* TiNbNi2Si4 (space group P4mm), substitutional As on the Si site (site 2 of 3), 1 in 16: r2SCAN meta-GGA density of states within about 0.4 eV of the Fermi energy 0.487 states/eV per atom, spin polarization around the Fermi energy -7.79 %, total spin magnetic moment of the cell 4.63 Bohr magnetons, largest on-site spin moment 0.427 Bohr magnetons
* MnCo4Al5 (space group P4/mmm), (110) surface, 4.0 Å film: HSE06 hybrid DFT density of states within about 0.2 eV of the Fermi energy 0.204 states/eV per atom, spin polarization around the Fermi energy 1.87 %, largest on-site spin moment 3.984 Bohr magnetons
* La3FeC3(001) slab (space group Cmcm), 8.2 Å film: HSE06 hybrid DFT (remark: doubtful: it includes the strain energy of another functional's geometry) surface energy γ 0.92 J/m^2
* Au5Cu3 (space group P4/mmm), (110) surface, 10.0 Å film: r2SCAN meta-GGA mean nearest-neighbour (NN) spacing 2.641 Å, distance between the top and bottom atomic planes of the slab 8.107 Å, shortest interatomic contact 2.615 Å